Q: What does r2SCAN give for a Zn atom (bonded to 4 O; 3.61 Å from the defect) at an O vacancy (charge +2; the missing O was bonded to 1 Ga and 3 Zn; nearest metals Zn at 2.3 Å, Zn at 2.4 Å, Zn at 2.7 Å, Ga at 3.0 Å and Ga at 3.5 Å) in amorphous Ga-Zn oxide (Ga:Zn = 1:2) (remark: such values missed their lab check; a learned potential made the glass)?
A: The ⁶⁷Zn quadrupolar coupling constant C_Q is 3.2 MHz and the quadrupolar asymmetry parameter ηQ is 0.19.

Task: estimate the r2SCAN result for a Zn atom (bonded to 4 O at 1.90 to 2.06 Å) (the 2nd highest in coupling of 3 such) in amorphous In-Zn oxide (In:Zn = 1:1) (defect-free, quenched sample 6) (remark: such values missed their lab check; a learned potential made the glass).
Answer: ⁶⁷Zn quadrupolar coupling constant C_Q 26.1 MHz and quadrupolar asymmetry parameter ηQ 0.36

Task: estimate the LAK on r2SCAN geometries result for a Zn atom (bonded to 4 O; 3.55 Å from the defect) at an O vacancy holding one H (charge +1; as H on metal; the missing O was bonded to 3 Ga; nearest metals Ga at 1.8 Å, Ga at 1.8 Å, Ga at 3.3 Å, Ga at 3.4 Å and Ga at 3.4 Å) in In-Ga-Zn oxide (amorphous, 1:3:2 metal atomic ratio) (remark: such values missed their lab check; a learned potential made the glass).
Answer: ⁶⁷Zn quadrupolar coupling constant C_Q 13.4 MHz

Task: estimate the LAK on r2SCAN geometries result for a Zn atom (bonded to 4 O; 3.40 Å from the defect) at an O vacancy holding one H (charge +1; as H on metal; the missing O was bonded to 1 In and 3 Zn; nearest metals In at 1.8 Å, Zn at 2.1 Å, Zn at 2.2 Å, Zn at 2.2 Å and In at 3.3 Å) in amorphous In-Zn-O with In:Zn = 1:3 (remark: such values missed their lab check; a learned potential made the glass).
Answer: ⁶⁷Zn quadrupolar coupling constant C_Q 15.7 MHz